DFT results

We ran LAK on r2SCAN geometries on an O atom (bonded to 1 Ga and 2 Zn; to 1 In, 1 Ga and 2 Zn without the defect; 3.03 Å from the defect) at interstitial H (charge -1; as H on metal; nearest metals Zn at 1.7 Å, Zn at 1.7 Å, Ga at 2.2 Å, In at 2.8 Å and In at 3.0 Å) in amorphous InGaZnO4 (remark: such values missed their lab check; a learned potential made the glass; usually not the lowest form at this charge; the sign means little, as η is near 1) and found that its quadrupole coupling C_Q of ¹⁷O is 3.04 MHz.